Within GGA-PBE, Ge2Sb2S5 in P-3m1, No. 164 (constrained to the Ge2Ga2S5 lattice) (remark: doubtful) is found to have a mean density of states in a window of roughly ±0.2 eV centred on EF of 0.048 states/eV per atom.